Calculated properties

| compound | case | method | remark | result |
|---|---|---|---|---|
| AlH(CH₃)/NiAl(110) (Al/Ni termination, Cp precoverage 3.7 nm⁻²) | 1.64 nm² surface supercell | optB88-vdW//rev-vdW-DF2 | the same calculation in rev-vdW-DF2 missed its lab check on clean surfaces | formation energy relative to Al(s) and CH₄(g) -0.09 eV |
| α-cristobalite SiO₂(101) with a single-silanol density of 4.9 nm⁻² | band of the O-H stretch of weakly hydrogen-bonded OH bonded to Si (the lower in wavenumber of 2 such; 2 modes per cell) at the reacting site after the step O-SiMe3* + AlCl3 → O-AlCl2* + SiMe3Cl (earlier: SiMe3(NMe2) binds at O-H and loses NMe2 as HNMe2), 1.6 nm² supercell | PBEsol | such values missed their lab check in r2SCAN+rVV10; the product may have lower forms | ω_harm (intensity-weighted mean) 3469 cm-1 |
| amorphous InGaZnO_x (In/Ga/Zn molar ratio 1/4/1) | O atom (bonded to 1 In and 2 Ga; 3.87 Å from the defect) at an O vacancy (charge 0; the missing O was bonded to 1 In and 2 Ga; nearest metals Ga at 1.8 Å, In at 1.8 Å, Ga at 2.6 Å, Ga at 3.3 Å and Ga at 3.3 Å) | HSE06 on r2SCAN geometries | such values missed their lab check; a learned potential made the glass | NQCC C_Q for ¹⁷O 6.03 MHz |
| amorphous Al₂O₃ bearing 7.2 OH groups per square nanometer | N atom (in C10H31N5Ta; bonded to 2 C and Ta; one of 4 alike) of reacted Ta(NMe2)5 (turned into C10H31N5Ta (with H from the slab, on O)), adsorbed at an areal density of 0.45/nm² | PBEsol ΔSCF on r2SCAN+rVV10 geometries | not checked against measurements; one small patch, and a learned potential made the glass; the surface is metastable, as it has a lower form; other products may be lower | N 1s core-level shift vs. N bonded to 2 C and Ta in gas-phase Ta(NMe2)5, averaged over 5 such atoms -0.04 eV |
| Si dangling bond (backed by three C) with N in place of the Si near the interface of nitrided SiO2 on the polar faces of 4H-SiC | interface 1 of nitrided SiO₂ on Si-face 4H-SiC (0001), 0.7 Å into the 4H-SiC | r²SCAN | one site in one model; one charge is only metastable; the same calculation in HSE06 missed its lab check | ε(+2/+1) − E_VBM, 4H-SiC -0.39 eV; ε(-1/-2) − E_VBM, 4H-SiC 2.93 eV |
| amorphous In-Ga-Zn oxide (In:Ga:Zn = 1:2:1) | O atom (bonded to 1 In, 1 Ga and 1 Zn; 3.67 Å from the defect) at interstitial H (charge -1; as H on metal; nearest metals In at 1.7 Å, Ga at 2.5 Å, Ga at 3.1 Å, Ga at 3.1 Å and In at 3.2 Å) | r²SCAN | such values missed their lab check; a learned potential made the glass; usually not the lowest form at this charge | NQCC C_Q for ¹⁷O -4.76 MHz; EFG tensor asymmetry 0.78 |
| adsorbed W monomer on a pseudomorphic Ir double layer on Rh(111) | - | transition-state theory on RPBE with PBEsol's prefactor | not checked against measurements; the added element's arrangement is assumed | k_hop per path along the easiest direction (T = 25 °C) 51 s⁻¹; k_hop per path along the easiest direction (T = 100 °C) 7400 s⁻¹; k_hop per path along the easiest direction (T = 250 °C) 2.2e+06 s⁻¹; k_hop per path along the easiest direction (T = 400 °C) 5e+07 s⁻¹ |
| initially clean Ag(111) after adsorption of 6.9 Br atoms per nm² | removal of one surface atom as Ag(g), surface unit cell of 0.86 nm² | rev-vdW-DF2//r2SCAN+rVV10 | not checked against measurements; a rebuilt layer, which a real surface needn't reach; an upper bound | E_removal (easiest site found, any ligands from the surface) 2.80 eV |
| β-Si₃N₄ | Ta incorporated on the Si sublattice, in the q = +1 charge state | HSE06 (partly with r2SCAN force constants) + T-matrix | not checked against measurements; the defect's scattering is probably a little low; a charged defect's resonance can depend on the cell's size; this method makes the pure crystal's conductivity far too high | lowest phonon resonance frequency (sharp or broad resonance) in the scattering phase shifts 3.2 THz |
| thermal atomic layer deposition of Mo₅Si₃ on Si-terminated Mo₅Si₃(110) using Mo((CH₃)₃CN)2(N(CH₃)₂)2 followed by SiH₃N(CH₃)₂ | doses: 10 Pa for 2 s then 100 Pa for 10 s, with 5 s purges | a mean-field microkinetic model on rev-vdW-DF2 (worse than guessing on published processes) | this model missed its lab check; growth from the precursor alone may be false; the model has no sink for the precursor's carbon, so any that stays limits growth; no growth of Mo5Si3, with solid C favoured; that may be false, as this functional puts deposition too far uphill | net areal density of Mo atoms added per cycle at 200 °C 0.00 atoms/nm²; net areal density of Si atoms added per cycle at 200 °C 0.00 atoms/nm² |
| amorphous In-Zn oxide (In:Zn = 1:5) | O atom (bonded to 1 In and 3 Zn; to 1 In and 2 Zn without the defect; 2.78 Å from the defect) at interstitial H (charge -1; as a hydroxyl; nearest metals Zn at 2.4 Å, Zn at 2.4 Å, Zn at 2.6 Å, Zn at 2.8 Å and In at 2.9 Å) | LAK on r2SCAN geometries | such values missed their lab check; a learned potential made the glass; it may ionize in a larger cell; metals trap two of the electrons, and in HSE06 such forms are almost never as stable as charge +1 | NQCC C_Q for ¹⁷O 2.55 MHz |
| interstitial H in amorphous Ga-Sn-Zn oxide (Ga:Sn:Zn = 1:2:4) | 12 sampled sites that can trap electrons, Fermi level at the conduction band minimum | HSE06 | a learned potential made the glass; not checked against measurements | sites stable in the +1 charge state, as a share of all sites 92 %; sites stable in the -1 charge state, as a share of all sites 8 % |
| outward hopping of atomic N at the Ru(101̄1) facet | adsorbate density 10.6 N nm⁻² (7/cell), subsurface-to-surface path of the weakest-bound atom between its lowest-energy sites, initial depth up to 2.15 Å, remaining adsorbates on the surface | r2SCAN+rVV10 + harmonic transition-state theory on rescaled rev-vdW-DF2 geometries and vibrations | not checked against measurements; the highest saddle may be that of a move along the surface | log10 k (k in s⁻¹) at 200 °C -0.1; log10 k (k in s⁻¹) at 300 °C 2.2; log10 k (k in s⁻¹) at 400 °C 3.9 |
| amorphous In-Ga-Zn oxide (In:Ga:Zn = 2:3:1) | In atom (with a share of the trapped electrons; neighbours O at 2.12, 2.14, 2.16 and 2.42 Å; nearest metal Ga at 2.80 Å; 2.63 Å from the defect) at interstitial H (charge -1; as a hydroxyl; nearest metals Zn at 2.4 Å, Zn at 2.5 Å, In at 2.6 Å, Ga at 2.9 Å and Ga at 3.3 Å) | HSE06 on r2SCAN geometries | such values missed their lab check, which had only other elements; a learned potential made the glass; metals trap two of the electrons, and in HSE06 such forms are almost never as stable as charge +1; includes a lasting rearrangement of the glass | quadrupole coupling constant C_Q of ¹¹⁵In -167 MHz; EFG tensor asymmetry 0.25 |
| periclase (MgO) | complex formed by Sc incorporated on the Mg sublattice and Ga incorporated on the Mg sublattice, charge +1, spin 1/2, about C2v symmetry, nucleus: Mg with 6 O at 2.02 to 2.15 Å, 4.38 Å from the atom with the most spin, mean of 2 alike | HSE06 | this charge is never the stable one; the isotropic part lacks core polarization | smallest-magnitude principal value of the ²⁵Mg hyperfine tensor -6.56 MHz; magnesium-25 hyperfine interaction along the principal axis of second-strongest coupling -6.56 MHz; principal value of A(²⁵Mg) with the greatest magnitude -7.66 MHz |
| amorphous HfO2 with 6.7 OH per nm² | surface Hf atom (bonded to 6 O, and to Br of the adsorbate; 3.1 Å below the adsorbate-free surface's top heavy atom) beside reacted SiBr4 (split into Br3Si (on O) and Br (on Hf)), coverage 0.84 per nm² | r2SCAN+rVV10 | one small patch, and a learned potential made the glass; other products may be lower | shortest Hf–O bond 2.04 Å; largest bonded Hf–O distance 2.33 Å; interatomic distance of the Hf-Br bond (substrate to adsorbate) 2.68 Å |